First-principles data

compound & space group & system & functional & remark & result \\
\hline
Fe$_3$O$_6$Ti & R3, rhombohedral & +1% (0001) biaxial strain & GGA-PBE & - & magnetic moment 0.40 μ_B/atom \\
ordered Ge$_{0.75}$Si$_{0.25}$O$_2$ & C2, monoclinic & uniaxial [100] strain of +1% & GGA-PBE & - & average volume per atom 15.7 Å^3/atom \\
NiSi$_2$Ti & P4/mmm, tetragonal & - & DFT-LDA & - & lowest q = 0 optical phonon frequency ν$_{opt}$ (minus sign if imaginary) 61.53 cm⁻¹ \\
Sc2InYN4 & P4/mmm & - & SevenNet-0 (machine-learned potential) & - & C44 94.61 GPa \\
ordered Zr$_{0.25}$Hf$_{0.75}$O$_2$ & C222, orthorhombic & - & GGA-PBE & - & bulk modulus B$_0$ 182 GPa \\
Ag$_2$CO$_3$ & C2/m, monoclinic & at the lattice parameters of Na$_2$CO$_3$ & GGA-PBEsol & - & hole effective mass (harmonic mean over directions) 1.729 m_0 \\
BCFe & P-6m2, hexagonal & - & MACE-MPA-0 (machine-learned potential) & without LO-TO splitting & highest optical phonon frequency at Γ 780 cm⁻¹ \\
ordered Ge$_{0.25}$Si$_{0.75}$O$_2$ & P3, trigonal & +1% (10-10) biaxial strain & GGA-PBE & - & strain energy E$_s$ 1.468 meV atom⁻¹; mean in-plane stress (negative in compression) 1.610 GPa \\